DFT results

Formula, Space group, System, Method, Remark, Result
SrCu₃ intermetallic, "R-3m, no. 166", -, r²SCAN, -, density of states within about 0.4 eV of the Fermi energy 0.369 states/eV per atom
TiAl₇ intermetallic, "Fm-3m, no. 225", "neutral titanium vacancy (VTi), 32-atom supercell", TASK, -, density of states within about 0.4 eV of the Fermi energy 0.444 states/eV per atom
Zr4InN3, P63/mmc, "neutral N vacancy (site 1 of 2), 48-atom cell", r²SCAN+SOC, -, density of states within about 0.4 eV of the Fermi energy 0.320 states/eV per atom
AgCu₄Al₃ intermetallic, "Pmma, no. 51", -, OFR2, -, density of states within about 0.4 eV of the Fermi energy 0.238 states/eV per atom
La2Rh4AgAs3, C222, "Pt substituting for Rh (site 2 of 3), 1 in 12", r²SCAN+SOC, -, density of states within about 0.4 eV of the Fermi energy 0.548 states/eV per atom
CaMg₄Ag₂ intermetallic, "P4₂/mnm, no. 136", "neutral magnesium vacancy (VMg), 28-atom supercell", AM05, -, density of states within about 0.4 eV of the Fermi energy 0.423 states/eV per atom
In₃Ga₃N₅As, "Cm, no. 8", -, r²SCAN, -, density of states within about 0.4 eV of the Fermi energy 0.069 states/eV per atom
Pt₇Cu intermetallic, "Fm-3m, no. 225", "zirconium at the copper position (ZrCu), 1/4 substitution", r²SCAN+SOC, doubtful, density of states within about 0.4 eV of the Fermi energy 1.013 states/eV per atom
Sr₂Bi₃ intermetallic, "Pnna, no. 52", -, HSE, -, density of states within about 0.4 eV of the Fermi energy 0.264 states/eV per atom
Pd₅Ag₂ intermetallic, "C2/c, no. 15", -, GGA-PBEsol, -, density of states within about 0.4 eV of the Fermi energy 1.324 states/eV per atom
ScGaAl, P-6m2, "W substituting for Sc, 1 in 12", HSE, -, density of states within about 0.4 eV of the Fermi energy 0.292 states/eV per atom
2H-NbS2, P63/mmc, "Se substituting for Nb, 1 in 8", r²SCAN+D3(BJ)+SOC, "doubtful: the cells may differ in a second way, such as a distortion that only some of them made, so their differences needn't come from the stated change", density of states within about 0.4 eV of the Fermi energy 0.508 states/eV per atom
RhPdCuAl intermetallic, "F-43m, no. 216", "neutral rhodium vacancy (VRh), 32-atom supercell", HSE, -, density of states within about 0.4 eV of the Fermi energy 0.190 states/eV per atom
NiSiP₂, "P-4m2, no. 115", "neutral silicon vacancy (VSi), 32-atom supercell", SOGGA, -, density of states within about 0.4 eV of the Fermi energy 0.440 states/eV per atom
Mn₄RuCo₃ intermetallic, "Pmmm, no. 47", "zinc at the cobalt position (ZnCo) (site 1 of 2), 1/12 substitution", r²SCAN+rVV10, -, density of states within about 0.4 eV of the Fermi energy 0.744 states/eV per atom; near-EF spin polarization 53.80 %; total spin moment ms of the cell 63.75 Bohr magnetons; maximum spin magnetic moment on a single atom 3.308 Bohr magnetons
Zr₅Ni₄Al intermetallic, "P4/m, no. 83", "vanadium at the zirconium position (4-fold site), 1/15 substitution", HSE, -, density of states within about 0.4 eV of the Fermi energy 0.479 states/eV per atom; near-EF spin polarization 0.39 %; total spin moment ms of the cell 3.186 Bohr magnetons; maximum spin magnetic moment on a single atom 2.854 Bohr magnetons